First-principles data

InAsS in P21/m, Si substituting for In, 1 in 8 | GGA-PBEsol | substitutional energy: 0.97 eV
Ga<sub>4</sub>AuIr<sub>3</sub>Sr<sub>2</sub> in C222, #21, Al<sub>Ga</sub> center (site 1 of 3), 1 in every 12 substituted | BEEF-vdW (remark: doubtful: it includes the strain energy of another functional's geometry) | substitutional energy: -0.36 eV
AlNi<sub>3</sub>La<sub>2</sub>Ge<sub>4</sub> in C222, #21, In<sub>Ge</sub> center (site 1 of 3), 1 in every 12 substituted | HSE | substitutional energy: 0.81 eV
K2PtCl6-type RuK<sub>2</sub>Br<sub>6</sub>, Se<sub>Br</sub> center, 1 in every 24 substituted | TM (remark: doubtful: it includes the strain energy of another functional's geometry) | substitutional energy: 1.24 eV
In<sub>4</sub>NP<sub>3</sub> in Pmm2, #25, Si<sub>N</sub> center, 1 in every 4 substituted | HSE (remark: doubtful: it includes the strain energy of another functional's geometry) | substitutional energy: 0.72 eV
Pd<sub>2</sub>P in P31m, #157, Cu<sub>Pd</sub> center (11-fold site), 1 in every 18 substituted | HSE | substitutional energy: 0.88 eV
Ti3S4Se2 in P3m1, Te substituting for Se (site 2 of 2), 1 in 8 | SevenNet-0 (machine-learned potential) (remark: doubtful: it includes the strain energy of another functional's geometry) | substitutional energy: 0.33 eV
In7P2As2Sb3 in Cm, Ge substituting for As (site 2 of 2), 1 in 6 | r²SCAN | substitutional energy: 1.27 eV